Formula	System	Theory	Mean O–Ge distance over 2 neighbors of the defect O atom in a 64-site cell with one k-point [Å]
Ge	O_Ge defect, at the experimental lattice constants, 0 charge state, C_2v symmetry	RPBE	1.901